{"formula": "GaMg₅La₆", "sg": "Cmmm", "xc": "r²SCAN", "remark": "metallic, and in good metals electrons carry most of the heat", "B/G ratio": 1.73, "longitudinal wave velocity [km/s]": 3.74, "shear sound velocity [km/s]": 2.13, "average acoustic velocity [km/s]": 2.37, "Debye temperature [K]": 226, "minimum phonon thermal conductivity [W/mK]": 0.46}
{"formula": "Ag₃Sr₂Ge", "sg": "Pmm2", "xc": "r²SCAN", "remark": "metallic, and in good metals electrons carry most of the heat", "B/G ratio": 2.20, "longitudinal wave velocity [km/s]": 3.42, "shear sound velocity [km/s]": 1.82, "average acoustic velocity [km/s]": 2.03, "Debye temperature [K]": 204, "minimum phonon thermal conductivity [W/mK]": 0.45}
{"formula": "Nb2Cu3Al", "sg": "P63/mmc", "xc": "r²SCAN", "remark": "metallic, and in good metals electrons carry most of the heat", "B/G ratio": 2.18, "longitudinal wave velocity [km/s]": 5.95, "shear sound velocity [km/s]": 3.17, "average acoustic velocity [km/s]": 3.55, "Debye temperature [K]": 438, "minimum phonon thermal conductivity [W/mK]": 1.2}
{"formula": "AlNi₆V", "sg": "P4/mmm", "xc": "r²SCAN", "remark": "metallic, and in good metals electrons carry most of the heat", "B/G ratio": 1.91, "longitudinal wave velocity [km/s]": 6.78, "shear sound velocity [km/s]": 3.76, "average acoustic velocity [km/s]": 4.19, "Debye temperature [K]": 563, "minimum phonon thermal conductivity [W/mK]": 1.6}
{"formula": "Bi₂Ag₆Ba", "sg": "P4/mmm", "xc": "r2SCAN+rVV10", "remark": "metallic, and in good metals electrons carry most of the heat", "B/G ratio": 3.61, "longitudinal wave velocity [km/s]": 2.96, "shear sound velocity [km/s]": 1.33, "average acoustic velocity [km/s]": 1.50, "Debye temperature [K]": 155, "minimum phonon thermal conductivity [W/mK]": 0.38}
{"formula": "Al₂Pt₉Ta", "sg": "P4/mmm", "xc": "r²SCAN", "remark": "metallic, and in good metals electrons carry most of the heat", "B/G ratio": 2.55, "longitudinal wave velocity [km/s]": 4.59, "shear sound velocity [km/s]": 2.33, "average acoustic velocity [km/s]": 2.61, "Debye temperature [K]": 315, "minimum phonon thermal conductivity [W/mK]": 0.84}
{"formula": "Zn2Fe3VO8", "sg": "C2/m", "xc": "r2SCAN+U", "B/G ratio": 2.55, "longitudinal wave velocity [km/s]": 7.30, "shear sound velocity [km/s]": 3.70, "average acoustic velocity [km/s]": 4.15, "Debye temperature [K]": 560, "minimum phonon thermal conductivity [W/mK]": 1.7}
{"formula": "Fe₉ZrLa₂", "sg": "R3̄m", "xc": "r²SCAN", "remark": "metallic, and in good metals electrons carry most of the heat", "B/G ratio": 2.67, "longitudinal wave velocity [km/s]": 4.55, "shear sound velocity [km/s]": 2.27, "average acoustic velocity [km/s]": 2.55, "Debye temperature [K]": 302, "minimum phonon thermal conductivity [W/mK]": 0.80}
{"formula": "Zr2NiAl5", "sg": "Pbam", "xc": "r²SCAN", "remark": "metallic, and in good metals electrons carry most of the heat", "B/G ratio": 1.40, "longitudinal wave velocity [km/s]": 7.02, "shear sound velocity [km/s]": 4.24, "average acoustic velocity [km/s]": 4.69, "Debye temperature [K]": 550, "minimum phonon thermal conductivity [W/mK]": 1.3}
{"formula": "melilite-type MgEu₂Si₂O₇", "xc": "r²SCAN", "B/G ratio": 2.05, "longitudinal wave velocity [km/s]": 5.62, "shear sound velocity [km/s]": 3.05, "average acoustic velocity [km/s]": 3.41, "Debye temperature [K]": 424, "minimum phonon thermal conductivity [W/mK]": 1.1}
{"formula": "K₃SiF₇", "sg": "P4/mbm", "xc": "r²SCAN", "B/G ratio": 1.97, "longitudinal wave velocity [km/s]": 4.57, "shear sound velocity [km/s]": 2.51, "average acoustic velocity [km/s]": 2.80, "Debye temperature [K]": 341, "minimum phonon thermal conductivity [W/mK]": 0.89}
{"formula": "RuMnYGe₂", "sg": "I4̄m2", "xc": "r²SCAN", "remark": "metallic, and in good metals electrons carry most of the heat", "B/G ratio": 1.83, "longitudinal wave velocity [km/s]": 5.40, "shear sound velocity [km/s]": 3.04, "average acoustic velocity [km/s]": 3.38, "Debye temperature [K]": 388, "minimum phonon thermal conductivity [W/mK]": 0.95}
{"formula": "monazite-type lead selenate", "xc": "r²SCAN", "B/G ratio": 2.41, "longitudinal wave velocity [km/s]": 3.72, "shear sound velocity [km/s]": 1.92, "average acoustic velocity [km/s]": 2.15, "Debye temperature [K]": 259, "minimum phonon thermal conductivity [W/mK]": 0.69}
{"formula": "C₃H₁₀CdNO₇P", "sg": "Cc", "xc": "r2SCAN+rVV10", "B/G ratio": 2.40, "longitudinal wave velocity [km/s]": 4.66, "shear sound velocity [km/s]": 2.41, "average acoustic velocity [km/s]": 2.70, "Debye temperature [K]": 392, "minimum phonon thermal conductivity [W/mK]": 1.3}
{"formula": "LaPdF7", "sg": "P21/c", "xc": "r²SCAN", "B/G ratio": 1.80, "longitudinal wave velocity [km/s]": 4.01, "shear sound velocity [km/s]": 2.26, "average acoustic velocity [km/s]": 2.52, "Debye temperature [K]": 301, "minimum phonon thermal conductivity [W/mK]": 0.77}
{"formula": "K₂SbO₆P", "sg": "Pnma", "xc": "r²SCAN", "B/G ratio": 3.17, "longitudinal wave velocity [km/s]": 4.28, "shear sound velocity [km/s]": 2.02, "average acoustic velocity [km/s]": 2.27, "Debye temperature [K]": 272, "minimum phonon thermal conductivity [W/mK]": 0.75}